Computed values

Compound & Symmetry & Method & Shear modulus [GPa] & Young's modulus [GPa] \\
\hline
Lu$_{2}$Sc$_{2}$Hf$_{3}$O$_{12}$ & No. 2 & r2SCAN & 83 & 217 \\
Y$_{3}$RuO & No. 62 & r2SCAN & 45 & 117 \\
Si$_{2}$O$_{3}$Se & No. 46 & r²SCAN+rVV10 & 27 & 61 \\
Ni$_{3}$ZnGaGe & No. 187 & r2SCAN & 74 & 191 \\
Ti3Nb9AlSb3 & R3 & r²SCAN+rVV10 & 55 & 148 \\
ScMnRh$_{2}$ & No. 123 & r2SCAN & 70 & 183 \\
Ag$_{2}$CdGeS$_{4}$ & No. 121 & r2SCAN & 16 & 45 \\
LaY4Te6 & Cmcm & r²SCAN+rVV10 & 25 & 66 \\
ordered NiSb$_{0.5}$As$_{0.5}$ & No. 59 & r2SCAN & 56 & 148 \\
PtTeSe & No. 160 & r²SCAN+rVV10 & 20 & 51 \\
Ga$_{5}$Si$_{2}$As$_{5}$Te$_{4}$ & No. 21 & r²SCAN+rVV10 & 24 & 60 \\
InN & No. 136 & r2SCAN & 47 & 126 \\
CuCo2O4 & I41/amd & r2SCAN & 87 & 230 \\
TaGeAs & P4/nmm & PBEsol & 101 & 251 \\
Y$_{3}$Pd$_{7}$Au$_{2}$ & No. 65 & r2SCAN & 62 & 162 \\
CsRbCd$_{3}$Te$_{4}$ & No. 46 & r²SCAN+rVV10 & 9 & 24 \\
NaUF$_{4}$ & No. 143 & r²SCAN+U & 31 & 80 \\
HfMnCo$_{4}$Al$_{2}$ & No. 123 & r2SCAN & 105 & 266 \\
Ni$_{4}$SiB & No. 125 & r2SCAN & 78 & 210 \\
ScHf$_{7}$Os$_{8}$ & No. 221 & r2SCAN & 127 & 321 \\
Mo$_{2}$SiSe$_{2}$S$_{4}$ & No. 164 & r²SCAN+rVV10 & 36 & 87 \\
MgCN$_{2}$ & No. 122 & r²SCAN+rVV10 & 140 & 354 \\
CoNi$_{4}$ & No. 87 & r2SCAN & 100 & 261 \\
Hf(CN2)2 & C2/c & r²SCAN+rVV10 & 16 & 42 \\